## monoclinic Sn₃Si₅ (Pm)
r2SCAN meta-GGA results
mean electron effective mass: 0.20 electron masses

## AgAsBr4 (C2/m)
MACE-MPA-0+D3(BJ) (machine-learned potential) results
bulk modulus: 17 GPa

## In₃GaTe₄, atomically thin sheet, isotropic in-plane strain of +1.5%
BLYP results
ionization potential: 5.01 eV

## Heusler VFe₂Al, uniaxial strain ∥ [001]: -3%
r2SCAN meta-GGA results
remark: without LO-TO splitting
highest zone-center phonon frequency: 420 cm⁻¹

## tetragonal Ga₂NAs (P4̄m2)
PET-OMat-S (machine-learned potential) results
shear modulus (Hill average): 56.25 GPa
Young's modulus (Hill average): 139.4 GPa
elastic constant C11: 198.3 GPa
elastic constant C12: 22.23 GPa
elastic constant C13: 54.05 GPa
elastic constant C33: 144.4 GPa

## L12 LiAl₃
LDA (VWN) results
density of states within about 0.2 eV of the Fermi level: 0.324 states/eV per atom
mean Fermi velocity: 11.54 10⁵ m/s

## Ni3Au (Pm-3m)
DFT-LDA results
lowest optical phonon at the zone centre (negative if imaginary): 143.4 cm⁻¹

## monoclinic InAlO₃ (Cm)
DFT (PBE) results
theoretical band gap: 1.90 eV